Simulation summary

At the PBEsol ΔSCF on r²SCAN geometries level, the N interstitial neighboring Se at a substitutional site (N_i–Se_Si) in diamond cubic silicon (space group Fd-3m) (charge +1, atom: N with 3 Si at 1.71 to 1.76 Å, part of the defect) (remark: such values missed their lab check; one k-point can split like atoms by about 0.3 eV) shows a core-level N 1s binding-energy shift (relative to N on Si's site at charge -1) of -0.13 eV.

According to r²SCAN with half a core hole, an O atom (neighbours Ga at 1.83 Å (which has 4 O), Zn at 2.08 Å (4 O), In at 2.18 Å (6 O), In at 2.35 Å (6 O)) in amorphous 3:1:2 indium-gallium-zinc oxide (defect-free, quenched sample 2, rearranged to a lower-energy structure, broadened by 1 eV, energy axis aligned to the experimental ZnO peak) (remark: not checked against measurements; a learned potential made the glass) has a peak cross-section of the O K-edge absorption (1st of 3 peaks) of 1.17 Mb, a peak cross-section of the O K-edge absorption (2nd of 3 peaks) of 0.99 Mb and a peak cross-section of the O K-edge absorption (3rd of 3 peaks) of 0.95 Mb.

According to r²SCAN+rVV10, an O vacancy near the interface of amorphous HfO2 on single-layer WS2 (2.1 Å into the amorphous HfO2 from interface 1, total charge +1, reaction: H in the O vacancy → the vacancy + H on a nearby anion) (remark: one path at one site in one model; the products have a lower arrangement; only H's modes are counted; not checked against measurements) has a zero-point correction to the forward barrier (with hydrogen) of -0.059 eV, a zero-point correction to the forward barrier (with deuterium) of -0.042 eV, a zero-point correction to the reverse barrier (with hydrogen) of -0.163 eV, a zero-point correction to the reverse barrier (with deuterium) of -0.115 eV, a zero-point correction to the reaction energy (with hydrogen) of 0.104 eV and a zero-point correction to the reaction energy (with deuterium) of 0.073 eV.

According to HSE, vacancy-compensated Be-doped Pca2₁ Hf0.5Zr0.5O2, Be on 3.12% of cation sites and vacancies on 1.56% of O sites (zero pressure, one Zr16Hf15BeO63 SQS) (remark: not checked against measurements) has a mean optical permittivity of 4.47.

At the r²SCAN+rVV10 level, AlCl3 adsorbed on a full inhibitor layer of (dimethylamino)trimethylsilane (bound by SiMe3(NMe2) + H* → SiC3H9* + C2H7N; 2.8 per nm²), less one molecule per cell, on amorphous SiO2 with 4.1 OH per nm² (1.45 nm² cell) (remark: one patch of a glass that a learned potential made; the slab has a lower form) shows a shortest distance from the molecule's Al to the surface's O of 1.88 Å, a height of the precursor's Al above the undisturbed layer's top heavy atom of -0.4 Å and a net Bader charge of the adsorbed molecule of 0.00 e.

According to RPBE//rev-vdW-DF2, the reaction Ni(tmeda)Cl2* → Ni(CH3N(CH2)CH2CH2N(CH3)CH3)Cl2* + H* on Al/Ni-terminated NiAl(110) (tmeda: tetramethylethylenediamine) (remark: this method puts whole depositions too far uphill; may be bound too weakly, as this method favours another spin) has a reaction energy (each species adsorbed separately) of 0.50 eV.

According to rev-vdW-DF2//r²SCAN+rVV10, the reaction OH* + BuPO3H2 → O2P(OH)Bu* + H2O (BuPO3H2 = butylphosphonic acid) on amorphous HfO2 film surface with an areal OH density of 6.7/nm² (surface cell area 1.19 nm²) (remark: not checked against measurements; one patch of a glass that a learned potential made) has a reaction energy (from the separated reactants to the adsorbed products) of -1.86 eV, a reaction energy (from the separated reactants to the separated products) of -1.41 eV and a desorption energy of the gaseous product of 0.44 eV.

At the DFT-LDA level, wurtzite Al0.75Sc0.25N with Be on 18.8% of the cation sites and compensating vacancies on 6.25% of the N sites (stress-free, one quasi-random Al27Sc12Be9N45 cell, single domain) (remark: not checked against measurements) shows an elastic constant C11 of 260 GPa, an elastic constant C12 of 137 GPa, an elastic constant C13 of 124 GPa, an elastic constant C33 of 161 GPa and an elastic constant C44 of 99 GPa.

At the r²SCAN level, a free-standing 2.98 nm thick (001) film of TiSi2 (space group Fddd) (with a the shortest axis and c the longest, 14 atomic layers, 300 K, current along [100]) (remark: not checked against measurements) shows a ballistic conductance per width (Fermi level shifted by -0.2 eV) of 24.5 G₀/nm, a ballistic conductance per width (Fermi level shifted by -0.1 eV) of 23.0 G₀/nm, a ballistic conductance per width (Fermi level shifted by +0.1 eV) of 20.9 G₀/nm and a ballistic conductance per width (Fermi level shifted by +0.2 eV) of 21.9 G₀/nm.

At the HSE level, a peroxide defect formed by hole self-trapping (charge state +2) in a-Ga2O3 (on atoms no more than a few Å from an O site at the VB top that originally had 1.80 Å, 1.87 Å and 2.13 Å bonds to Ga) (remark: a learned potential made the glass; not checked against measurements, and a related check on crystals missed; one site in one model) shows a transition level below conduction band (+2/0) of 2.67 eV and a transition level above valence band (+2/0) of 1.00 eV.

According to rev-vdW-DF2, the elementary step HCHO* + * → CH2* + O* on Al3Ta(110) with Al termination (remark: this method missed its lab check) has an activation barrier from the adsorbed reactant of 0.25 eV and an energy of the transition state relative to the gas-phase reactant of -1.37 eV.

According to ωB97M-V/SMD//B3LYP-D4, the aqueous cleavage of the Si-O bond of Si(OH)2F-OSiH3 (a cluster model of SiO2) by H3PO4 with H3O⁺ (3 further explicit waters, etchant at 1 mol/L, its parts already together, an alternative to the lowest path found, associative path) (remark: this method missed its lab check) has a Gibbs energy barrier at 25 °C (largest rise from the reactants or any minimum reached first) of 71.1 kJ/mol.

At the binary-encounter-Bethe (BEB) theory on Hartree-Fock orbitals with an ωB97M-V threshold level, gaseous PtBr (name: platinum monobromide) (remark: not checked against measurements; its ionization threshold is unsure; Hartree-Fock's electronic state may differ from DFT's) shows an electron-impact ionization rate coefficient (Maxwellian electrons, kT = 2 eV) of 5.3e-16 m³/s, an electron-impact ionization rate coefficient (Maxwellian electrons, kT = 3 eV) of 3.7e-15 m³/s, an electron-impact ionization rate coefficient (Maxwellian electrons, kT = 5 eV) of 2.1e-14 m³/s and an electron-impact ionization rate coefficient (Maxwellian electrons, kT = 10 eV) of 9.1e-14 m³/s.

At the RPBE ΔSCF on r²SCAN+rVV10 geometries level, a C atom (bonded to H, O and 2 C) of intact adsorbed iPrOH on bare W(110) (coverage 0.88 per nm²) (remark: its lab check passed, but had no case like this) shows a core-level C 1s binding energy (from the Fermi level, calibrated to one measured line) of 286.79 eV.

At the HSE level, the Si self-interstitial (Si_i) in zincblende Si0.5Ge0.5 (an ordered alloy, charge -1, spin 1/2, about C1 symmetry, nucleus: Si with 4 Ge at 2.40 to 2.41 Å, 2.96 Å from the atom with the most spin, mean of 2 alike) (remark: the state is in doubt; probably depends on the cell's size) shows a net spin on the atom (in its Voronoi cell) of 0.032 electrons, a net s spin on the atom (in its PAW sphere) of 0.011 electrons, a net p spin on the atom (in its PAW sphere) of 0.006 electrons and a net d spin on the atom (in its PAW sphere) of 0.001 electrons.

At the r²SCAN-D4/SMD//B3LYP-D4 with 12 explicit outer waters level, the complexation reaction [Cu(H2O)4]⁺ + C2H2O2S²⁻ → [Cu(C2H2O2S)(H2O)2]⁻ + 2 H2O in water (ligand, in any protonation state: thioglycolate) (remark: the same calculation in ωB97M-V/SMD missed its lab check; the method's mean absolute error on like measurements is 1.9 log units) shows a log10 of the binding constant at 25 °C of 14.0.

At the r²SCAN+rVV10 with HSE06 band edges level, Se on As's site in zinc-blende InAs (space group F-43m) (with the pure elements as reservoirs) (remark: not checked against measurements) shows a formation energy with Fermi level in mid gap of -0.89 eV and a most stable charge with Fermi level in mid gap of 1 e.

According to r²SCAN+rVV10, a free-standing (100) slab of polar orthorhombic (Pca21) ZrO2 with 4 cation layers (polar axis along c, 2 O per surface replaced by 2 F each, per 26 Å² cell) (remark: not checked against measurements) has a mean bond length of F bound to 1 cation (at the surface) of 1.90 Å, a mean Bader charge of F bound to 1 cation (at the surface) of -0.66 e, a mean bond length of F bound to 2 cations (at the surface) of 2.11 Å, a mean Bader charge of F bound to 2 cations (at the surface) of -0.74 e, a mean bond length of O bound to 3 cations (at the surface) of 2.13 Å and a mean Bader charge of O bound to 3 cations (at the surface) of -1.33 e.

At the dielectric-dependent range-separated hybrid r²SCAN level, silver ad-atom on a single freestanding sheet of 2H-phase MoSe2 (remark: such values missed their lab check) shows a transition level above valence band (+1/0) of 1.15 eV, a transition level below conduction band (+1/0) of 1.28 eV, a transition level relative to the vacuum level (+1/0) of -4.83 eV, a transition level above valence band (0/-1) of 2.30 eV, a transition level below conduction band (0/-1) of 0.13 eV and a transition level relative to the vacuum level (0/-1) of -3.68 eV.

According to r²SCAN, phosphorus at the coincidence-lattice interface of iridium (111) with the titanium-terminated (111) face of TiN (1 solute per 1.02 nm², 16:13 surface unit cell match, twist angle 13.9°, TiN strain 0.8% and 0.8%) (remark: not checked against measurements; an idealized interface, with no sites tried inside the TiN; the conductor would break within itself first) has a free-surface segregation energy from a substitutional site in bulk Ir (negative if bound) (solute on the Ir fracture surface) of -3.57 eV.

According to HSE06 on r²SCAN geometries, interstitial sodium at an extrinsic stacking fault (ESF) on the (111) plane of cubic silicon carbide (space group F-43m) (charge state +1) (remark: not checked against measurements) has a segregation energy (on the lowest site in or beside the fault, negative if bound, from the side of the polar fault on which the guest's energy is lower) of -1.276 eV.

At the scalar-relativistic ωB97M-V level, an isolated pair of neutral B and Mg atoms (lowest electronic state found, head-on collision, by centre-of-mass energy) (remark: not checked against measurements) shows a distance of closest approach (at 1000 eV) of 0.2474 Å and a distance of closest approach (at 3000 eV) of 0.133 Å.

At the r²SCAN+rVV10 level, Gd-doped, O-deficient tetragonal ZrO2 (P42/nmc) with Gd on 6.25% of cation sites and compensating vacancies on 1.56% of O sites (Zr30Gd2O63 SQS supercell, one configuration, matched to the polar phase's (111) plane at -3% biaxial strain, own lowest-energy orientation) (remark: this method missed its lab check; the tetragonal cell is distorted, and is tetragonal only on average) shows a mean static permittivity (at fixed strain) of 27.4, a static permittivity normal to the film (at fixed strain, with its fourfold axis at about 55° to the film's normal) of 23.3, a lowest principal static permittivity (at fixed strain) of 18.6, a middle principal static permittivity (at fixed strain) of 25.4 and a highest principal static permittivity (at fixed strain) of 38.2.

At the PBE0-D3(BJ)/SMD//B3LYP-D4 with 12 explicit outer waters level, the addition of H⁺ and Cl⁻ to neutral [ZrCl2(OH)2(H2O)2] in water to form [ZrCl3(OH)(H2O)2] with elimination of H2O (remark: not checked against measurements, and ωB97M-V/SMD's mean absolute error on binding constants is 1.8 log units) shows a log10 of the equilibrium constant at 25 °C of -0.4.

At the PBEsol (partly with r²SCAN force constants) + T-matrix and Boltzmann transport level, substitutional Li on the Zn site (LiZn) in wurtzite zinc oxide (defects of charge -1 at 1×10²⁰ cm⁻³, 300 K, single-mode relaxation time approximation, no scattering by free electrons or holes) (remark: the same calculation in r2SCAN missed its lab check on dopants that give free carriers; the defect's scattering is probably a little low) shows a phonon frequency (below which 50% of the heat is carried) of 1.9 THz and a phonon mean free path (below which 50% of the heat is carried) of 140 nm.

According to HSE06+rVV10 on r²SCAN+rVV10 geometries, single Y atom on S-deficient freestanding monolayer 1T-TiS2, with a closest pair of S atoms removed from the top and bottom surfaces (remark: not checked against measurements; the empty opening is metastable; assumes that the spin changes freely) has a barrier to pass through the sheet from where it lands of 1.04 eV and a barrier to pass through the sheet from its deepest site of 1.04 eV.

At the ωB97M-V//ωB97X-D3(BJ) level, the gas-phase dissociation PtBr3⁺ → PtBr2 + Br⁺ (remark: not checked against measurements) shows a dissociation energy at 0 K of 3.36 eV.

According to r²SCAN ΔSCF on HSE06 geometries, an O atom (bonded to 1 Zn at 2.01 Å, 1 In at 2.06 Å and 2 Hf at 2.23 to 2.58 Å; 0.5 Å into the amorphous InGaZnO4 from the interface) in a stack of amorphous HfO2 on amorphous InGaZnO4 (remark: atoms' shifts narrowly missed their lab check; one small model of the interface) has a core-level O 1s binding-energy shift (relative to the mean line inside the amorphous InGaZnO4) of -0.68 eV.

At the r²SCAN level, a Ga atom (bonded to 6 O; 3.73 Å from the defect) at an O vacancy holding one H (charge +1; as H on metal; the missing O was bonded to 1 In, 1 Ga and 1 Zn; nearest metals Ga at 1.7 Å, Zn at 2.1 Å, In at 2.3 Å, Zn at 2.8 Å and Zn at 3.0 Å) in amorphous InGaZnO4 (remark: not checked against measurements; a learned potential made the glass; without the cell's charged background, about 0.2 eV higher per unit of positive charge; with the core hole its sign may differ) shows an initial-state Ga 1s binding-energy shift (relative to its element's mean in the defect-free film) of -0.09 eV and an initial-state Ga 1s binding-energy shift (relative to the same atom without the defect) of -0.01 eV.

According to r²SCAN+rVV10, RuO4 adsorbed on adsorbate-free (010) face of NiSi (Miller indices referred to the Pnma cell with b shortest) (surface cell area 1.13 nm²) (remark: the adsorbed molecule has a nearly broken bond; the slab has a lower form) has a change in the cell's dipole moment on adsorption (positive if its positive end points outward) of -0.53 e Å, a change in work function on adsorption of 0.85 eV, a zero-point correction to the adsorption energy of 0.05 eV and a harmonic entropy of adsorption (250 °C, 1 bar) of -185 J/(mol K).

At the r²SCAN+rVV10 on rescaled r²SCAN geometries level, F bound to the Al vacancy in cubic rhodium aluminide (space group Pm-3m) (fluorine with 8 Rh and 6 Al in its coordination shell) (remark: not checked against measurements) shows a binding energy of interstitial F to the vacancy (positive if they attract, without zero-point energy) of 1.61 eV and a binding energy of interstitial F to the vacancy (positive if they attract, with zero-point energy from r2SCAN) of 1.65 eV.

According to r²SCAN, C migration by the interstitial mechanism in RuAl (space group Pm-3m) (remark: not checked against measurements) has a migration barrier for diffusion in three dimensions (without zero-point energy) of 1.72 eV and a migration barrier for diffusion in three dimensions (with zero-point energy) of 1.68 eV.